Calculations on a (100)-oriented monoclinic TiZrO<sub>4</sub> surface (space group C2/m) (18.2 Å thick) with DFT-LDA (remark: doubtful: it includes the strain energy of another functional's geometry) yield a surface energy σ of 1.01 J/m^2.
With MACE-MPA-0 (machine-learned potential), we obtain for a (010)-oriented orthorhombic VTa<sub>2</sub>CN<sub>2</sub> surface (space group Amm2) (13.4 Å thick) a surface energy σ of 2.69 J/m^2.
Calculations on a (110)-oriented tetragonal Ti<sub>2</sub>CN surface (space group P4/mmm) (8.6 Å thick) with MACE-MPA-0 (machine-learned potential) yield a surface energy σ of 1.96 J/m^2.
As measured, SiO2 (amorphous) has a mean surface energy of 0.259 J/m² (296 K, heat of solution). Calculations on a (100) slab of low cristobalite (SiO<sub>2</sub>) (10.1 Å thick) with GGA-PBE (remark: doubtful: it includes the strain energy of another functional's geometry) yield a surface energy σ of 1.97 J/m^2.
With DFT-LDA, we obtain for a (100)-oriented tetragonal GeSc<sub>2</sub>Te<sub>4</sub> surface (space group I-4m2) (8.9 Å thick) (remark: doubtful: it includes the strain energy of another functional's geometry) a surface energy σ of 0.41 J/m^2.
In experiments on Pd (fcc, Fm-3m), the mean surface energy is 2.1 J/m². Calculations on a (111)-oriented fcc Pd surface (11.2 Å thick) with RPBE (remark: doubtful: it includes the strain energy of another functional's geometry) yield a surface energy σ of 1.10 J/m^2.
Calculations on a (010)-oriented orthorhombic MoP<sub>2</sub> surface (space group Cmc2<sub>1</sub>) (16.8 Å thick) with GGA-PBE yield a surface energy σ of 1.29 J/m^2.
Calculations on a (100)-oriented tetragonal HfZrO<sub>4</sub> surface (space group I-4m2) (8.0 Å thick) with GGA-PBEsol (remark: doubtful: it includes the strain energy of another functional's geometry) yield a surface energy σ of 1.01 J/m^2.
With WC, we obtain for a (110)-oriented tetragonal ScYN<sub>2</sub> surface (space group P4/mmm) (11.8 Å thick) (remark: doubtful: it includes the strain energy of another functional's geometry) a surface energy σ of 1.15 J/m^2.
With GGA-PBEsol, we obtain for a (001)-oriented clinoenstatite-type MgGeO<sub>3</sub> surface (7.6 Å thick) a surface energy σ of 1.37 J/m^2.
Calculations on a (100)-oriented monoclinic Al<sub>6</sub>Co<sub>2</sub>RhRu<sub>3</sub> surface (space group P2/m) (6.2 Å thick) with r²SCAN (remark: doubtful: it includes the strain energy of another functional's geometry) yield a surface energy σ of 2.53 J/m^2.
With PET-OMAD-S (machine-learned potential), we obtain for a (11-20)-oriented rhombohedral PbSnGe<sub>2</sub> surface (space group R3m) (8.9 Å thick) a surface energy σ of 0.67 J/m^2.